Calculated properties

hydrogenated amorphous silicon carbonitride (SiCN:H) with 39% H (modelled as Si36N22C28H54), reaction Si-H + HCl → Si-Cl + H2 of one molecule with one Si-H bond, at one 1.5 Å bond picked as typical, with the attacked Si bonded to 1 H, 1 N and 2 C, and the leaving H to 1 Si by transition-state theory on r2SCAN+rVV10 (remark: not checked against measurements; the glass is a bond-switching model; no tunnelling or back reaction) => lg A at 25 °C (prefactor A in s⁻¹, incl. ZPVE contribution) 12.6, decadic logarithm of the rate coefficient in s⁻¹ for a molecule in the site neighbouring the bond at 400 °C 1.8, log10 of the reaction rate per bond in s⁻¹ at 400 °C, in equilibrium with the gas at 1 bar -1.4, lg A at 400 °C (prefactor A in s⁻¹, incl. ZPVE contribution) 12.4, decadic logarithm of the rate coefficient in s⁻¹ for a molecule in the site neighbouring the bond at 900 °C 6.3, log10 of the reaction rate per bond in s⁻¹ at 900 °C, in equilibrium with the gas at 1 bar 2.0